Computed values

Q: What does BEEF-vdW give for the (0 1 0) surface of AlCoCu2 in #12 (8.1 Å film)?
A: The WF is 4.23 eV.

Task: estimate the DFT (PBEsol) result for Hf2Ir in #227.
Answer: near-Fermi-level density of states (DOS, window half-width ≈ 0.4 eV) 0.883 states/eV per atom, shear modulus (VRH average) 46.29 GPa, E_VRH 127.1 GPa, C11 229.0 GPa, C12 136.3 GPa and C44 46.25 GPa